Simulation summary

Q: What does r2SCAN meta-GGA give for Cu2Pt8Fe (C2/m)?
A: The number of 3d electrons per iron atom in filled states is 6.4, the centre of gravity of the occupied Fe 3d states with respect to the Fermi energy is -4.10 eV, the number of 5d electrons per platinum atom in filled states is 9.0, the centre of gravity of the occupied Pt 5d states with respect to the Fermi energy is -3.48 eV, the number of 3d electrons per copper atom in filled states is 9.7 and the centre of gravity of the occupied Cu 3d states with respect to the Fermi energy is -2.38 eV.

Task: estimate the r2SCAN meta-GGA result for GaAg2Mg6 (Immm).
Answer: optical absorption per unit volume of a small spherical particle in water between 400 and 700 nm 8.4 μm²/μm³ and optical absorption per unit volume of a small spherical particle in water between 700 and 1350 nm 1.9 μm²/μm³

Q: What does r2SCAN meta-GGA give for MnHf (Pm-3m)?
A: The number of 5d electrons per hafnium atom in filled states is 3.2, the centre of gravity of the occupied Hf 5d states with respect to the Fermi energy is -2.04 eV, the number of 3d electrons per manganese atom in filled states is 5.7 and the centre of gravity of the occupied Mn 3d states with respect to the Fermi energy is -2.51 eV.

Task: estimate the GW (G0W0 from r²SCAN) result for moganite (silica) (C2/c).
Answer: calculated E_gap 9.7 eV
When SiO2 (phase not stated) is measured, the band gap is 9.0 eV (300 K).